| Formula | Case | Theory | Remark | Result |
|---|---|---|---|---|
| non-crystalline Si₃N₄ with 4.3 surface NH₂ and 4.3 surface NH per square nanometer | H2 adsorbed on a full inhibitor layer of trichloro(propyl)silane (bound by Si(nPr)Cl3 + H* → SiC3H7Cl2* + HCl; 2.6 per nm²), surface cell area 1.16 nm², p = 10 Pa | transition-state theory on HSE06-D3(BJ)//r2SCAN+rVV10 | r2SCAN+rVV10 missed its lab check on layers' densities and losses; one patch of a glass that a learned potential made; the slab has a lower form | common logarithm of the fraction of sites occupied by the intact molecule at equilibrium at 250 °C, disregarding reactions -7.7 |
| isolated Mg⁰–K⁰ atom pair | collision: head-on, energy: CM frame, electronic state: lowest found | scalar-relativistic r2SCAN | not checked against measurements | r_min(E = 1 eV) 2.595 Å; r_min(E = 3 eV) 2.089 Å; r_min(E = 10 eV) 1.587 Å; r_min(E = 30 eV) 1.252 Å; r_min(E = 100 eV) 0.903 Å; r_min(E = 300 eV) 0.626 Å |
| clean Ru(0001) | reaction Ru(cymene)(chd) → C16H21Ru* + H* (by C-H scission; Ru(cymene)(chd) = (1,3-cyclohexadiene)(p-cymene)ruthenium) at a full inhibitor layer of butanethiol (bound by BuSH → C4H9S* + ½ H2; 5.7 per nm²), surface cell area 1.57 nm², p = 10 Pa | transition-state theory on rev-vdW-DF2//r2SCAN+rVV10 | not checked against measurements; from a constrained structure, not a true saddle; the final products' energy is unknown; with estimated vibrations | log10 of net reaction events per site per second at 150 °C, disregarding competing reactions -77.5; log10 of net reaction events per site per second at 250 °C, disregarding competing reactions -63.3; log10 of net reaction events per site per second at 350 °C, disregarding competing reactions -53.5 |
| a free-standing (110) film of 8 cation layers cut from cubic (Fm-3m) ZrO2 | with 3 H2O taken up on each face per 36 Å² cell | one-shot HSE06 on r2SCAN+rVV10 orbitals and geometries | not checked against measurements; the film left that phase as it relaxed, and what it became depends on the search | surface excess energy per unit area relative to the parent crystal and gaseous H₂O at 0 K, averaged over both sides -0.483 J/m2; relative energy (references: bulk monoclinic P21/c and free H₂O, 0 K) 36.8 meV per cation |
| gaseous Sn(thd)2 | thd: 2,2,6,6-tetramethyl-3,5-heptanedionato | PBE0-D3(BJ) | - | dipole moment of the molecule, μ 2.90 D; HOMO eigenvalue -6.52 eV; calculated frontier orbital energy gap 5.31 eV; ZPE correction to the electronic energy 1481.2 kJ mol⁻¹; standard absolute molar entropy, 298 K 834 J/(mol K); harmonic frequency of the strongest IR band 1568 cm^-1 |
| InGaZnO₄ in a low-density amorphous state at 5.24 g/cm³ | Ga atom (bonded to 4 O; 3.39 Å from the defect) at interstitial H (charge -1; as H on metal; nearest metals Ga at 1.6 Å, Zn at 2.4 Å, Zn at 2.4 Å, Zn at 2.8 Å and In at 3.0 Å) | LAK on r2SCAN geometries | such values missed their lab check; a learned potential made the glass; usually not the lowest form at this charge | nuclear quadrupole coupling constant C_Q of ⁷¹Ga 8.8 MHz |
| rhombohedral AlF₃ | Mgᵢ center | HSE06 hybrid DFT | a further charge may be stable; a lower state may be missing; the guest may have taken a host atom's site; this method missed its lab check | lowest stable charge state 0.00 e |
| an isolated pair of neutral Ba and Ir atoms | lowest electronic state found, spin-unrestricted | scalar-relativistic r2SCAN | spin-contaminated, so the true ground state's may differ | net number of unpaired spins at a separation of 0.9 Å 1 |
| monoclinic HfO₂ | Cr_Hf center, charge -2, spin 2, about C1 symmetry, nucleus: Hf with 7 O at 2.04 to 2.28 Å, 3.48 Å from the atom with the most spin, mean of 2 alike | HSE06 hybrid DFT | - | net spin within the atom's Voronoi cell 0.004 electrons; d-orbital spin population in the atom's PAW sphere 0.004 electrons |
| bare bixbyite In2O3(111) | reaction In* + 3 Hacac(g) → In vacancy holding 3 H + In(acac)3(g) at a top In atom (originally bonded to 5 O), 1.78 nm² cell | rev-vdW-DF2//r2SCAN+rVV10 | r2SCAN+rVV10 missed its lab check on which materials etch | ΔE_rxn per atom removed (overall reaction) -0.76 eV |
| gas-phase dissociation WO(OMe)2⁻ → W(OMe)2⁻ + O | - | ωB97M-V//ωB97X-D3(BJ) | not checked against measurements | dissociation energy D_0 7.72 eV |
| gaseous GaMe2(NMe2) | name: (dimethylamido)dimethylgallium | PBE0-D3(BJ)//ωB97X-D3(BJ) | not checked against measurements; the ion is at best metastable | adiabatic electron affinity (AEA) -0.17 eV; vertical photodetachment energy of the anion 0.62 eV |
| gas-phase dissociative ionization e⁻ + InMe3(CO) → InMe2(CO) + CH3⁺ + 2 e⁻ | - | B2GP-PLYP-D3(BJ)//ωB97X-D3(BJ) | not checked against measurements | minimum energy thermochemically required for the reaction at 0 K 12.46 eV |
| InGaZnO₄ (space group R3m) doped with 3.1×10²¹ cm⁻³ Ti on 25% of the Ga sites | crystal with separate Ga and Zn layers, neutral dopants in a periodic supercell, undoped r2SCAN lattice parameters, without SOC | r2SCAN meta-GGA | not checked against measurements; dopant states pin the Fermi level, so the carrier count is an estimate | mean energy of the second-lowest minority-spin Ti d level in the conduction band (above the valence band edge) 4.21 eV; bottom of the second-lowest minority-spin Ti d level in the conduction band (above the valence band edge) 3.97 eV; top of the second-lowest minority-spin Ti d level in the conduction band (above the valence band edge) 4.55 eV; filling of the second-lowest minority-spin Ti d level in the conduction band 0.0 %; share on Ti of the second-lowest minority-spin Ti d level in the conduction band 76 % |
| amorphous In-Zn-O (In:Zn = 5:1) containing one interstitial N₂ molecule | electron chemical potential at the CBM, N₂ gas reservoir | DD-PBE0 | a learned potential made the glass; not checked against measurements; without dispersion | standard deviation of the formation energy across sites adjacent to voids in charge state 0 0.38 eV |
| zero-bias MIM junction of FE Hf₀.₅Zr₀.₅O₂(111) (Pca2_1) with Ru(0001) on both sides | 6 cation planes thick, ordered alloy, hcp Ru strained to fit the film, abrupt single-domain model, polarization counted from cubic fluorite, with 1/2 N added for each outermost cation at its top interface | RPBE on r2SCAN+rVV10 geometries | not checked against measurements | difference in electron barrier height averaged over both contacts (upward minus downward polarisation) -0.05 eV; areal energy difference ΔE/A (polarised up minus polarised down) -0.37 J/m2 |